DFT results

| formula | space group | system | functional | remark | result |
|---|---|---|---|---|---|
| CaMgGa2 | Fm-3m | (110) surface, 9.8 Å film | hybrid DFT (HSE06) | doubtful | vacuum work function 3.3 eV |
| NbCo$_{2}$Al$_{3}$ intermetallic | P4/mmm | - | DFT (PBEsol) | - | electronic DOS in a window of about ±0.4 eV centered on the Fermi energy 0.542 states/eV per atom |
| LaIrAuGa$_{2}$ intermetallic | P4/nmm | (100) slab, d$_{slab}$ = 8.6 Å | DFT (r2SCAN) | - | ⟨d$_{NN}$⟩ 2.611 angstrom; height difference between the highest and lowest nuclei in the film 7.556 angstrom; shortest interatomic distance 2.419 angstrom |
| LaPb intermetallic | I4$_{1}$/amd | (001) slab, d$_{slab}$ = 5.5 Å | DFT (LDA) | doubtful: it includes the strain energy of another functional's geometry | surface energy per unit area 0.7 J/m² |
| ordered W$_{0.75}$Mo$_{0.25}$ | C2/m | neutral tungsten vacancy defect (site 3 of 3), supercell of 32 atoms | DFT (LDA) | - | electronic DOS in a window of about ±0.4 eV centered on the Fermi energy 0.538 states/eV per atom |
| Sc$_{5}$ZrRu$_{6}$ intermetallic | Immm | (001) slab, d$_{slab}$ = 13.5 Å | hybrid DFT (HSE06) | - | electronic DOS in a window of about ±0.2 eV centered on the Fermi energy 0.364 states/eV per atom |
| TiAl$_{7}$ intermetallic | P2/m | zirconium substituting for titanium, sublattice concentration 1/4 | DFT (PBEsol) | - | electronic DOS in a window of about ±0.4 eV centered on the Fermi energy 0.466 states/eV per atom |
| Cu$_{3}$Co intermetallic | R$\bar{3}$m | - | PBEsol+DMFT | - | calculated bandgap energy 0.0 eV |
| MgZr3Pt2PdAl2 | Cm | neutral Al-on-Pt antisite, 27-atom cell | DFT (r2SCAN) | - | mean radial displacement of the defect's first coordination shell (positive outward) 0.065 angstrom; largest host-atom relaxation distance 0.205 angstrom |
| Zr$_{4}$NiGa intermetallic | P4/mcc | - | PET-OMat-S (machine-learned potential) | without LO-TO splitting | maximum zone-center phonon frequency (no LO-TO splitting) 232 cm⁻¹ |
| ordered Sc$_{3.5}$Ga$_{1.5}$N | Cmmm | neutral gallium-on-nitrogen antisite, 24-atom supercell, referenced to the pure elements | hybrid DFT (HSE06) | doubtful: it includes the strain energy of another functional's geometry | ΔE$_{f}$ 6.4 eV |
| Ta2CrC3 | P-3m1 | Cu substituting for Cr, 1 in 8 | r2SCAN+rVV10 | - | electronic DOS in a window of about ±0.4 eV centered on the Fermi energy 0.284 states/eV per atom; spin polarization around the Fermi energy 7.71 %; total magnetic moment per cell 15.44 μB; largest local magnetic moment (spin contribution) 2.304 μB |
| Nb3CoBi | P21/m | - | PET-OMat-S (machine-learned potential) | - | K$_{0}$ 125 GPa |
| LiH$_{2}$AsOF$_{6}$ | Imma | neutral lithium vacancy defect, 44-atom supercell, referenced to the pure elements | r2SCAN+rVV10 | - | ΔE$_{f}$ 7.1 eV |
| Ta6SbAs8P3 | Cm | far pair | SevenNet-0 (machine-learned potential) | - | pair interaction energy E$_{int}$ (negative values indicate attraction) 0.105 eV |
| MoPtNi$_{2}$ intermetallic | I$\bar{4}$m2 | (100) slab, d$_{slab}$ = 3.6 Å | r2SCAN+rVV10 | - | vacuum work function 5.2 eV |
| (100) La$_{2}$Sc$_{2}$Ge$_{2}$N surface | I4/mmm | d$_{slab}$ = 6.5 Å | PET-OMat-S (machine-learned potential) | - | surface energy per unit area 1.1 J/m² |
| (001) ordered Sn$_{0.25}$Ge$_{0.75}$ surface | Cmcm | 6.3 Å layer with hydrogen surface passivation | optB88-vdW | - | surface formation energy with respect to the bulk and H$_{2}$ molecules 0.381 J/m² |
| BaTaO3 | Pm-3m | - | DFT (PBEsol) | - | V/N 13 A^3/atom |
| zirconium rhodium germanide (Zr$_{4}$RhGe) | I422 | niobium substituting for zirconium, sublattice concentration 1/16 | DFT (r2SCAN) | - | lattice parameter along the a axis 6.581 angstrom; lattice parameter c 5.438 angstrom; doped-site bond distance d$_{avg}$, averaged over the 15 nearest neighbours 3.202 angstrom; per-atom volume change ΔV/V$_{0}$ -0.989 % |
| PtB | - | (100) film, about 8 Å thick, with Pd for the outermost Pt | HSE12 | - | electronic DOS in a window of about ±0.2 eV centered on the Fermi energy 0.313 states/eV per atom |
| ruthenium iron phosphide (RuFeP$_{4}$) | P2/m | (110) slab, d$_{slab}$ = 9.7 Å | DFT (r2SCAN) | - | surface energy per unit area 1.6 J/m² |
| rhodium nickel silicide (RhNiSi$_{2}$) | P4mm | cobalt substituting for nickel, sublattice concentration 1/8 | hybrid DFT (HSE06) | - | energy of substitution 1.0 eV |
| Hf$_{4}$Zr$_{8}$Nb$_{4}$CN$_{15}$ | Cm | - | DFT (PBEsol) | - | electronic DOS in a window of about ±0.4 eV centered on the Fermi energy 0.361 states/eV per atom |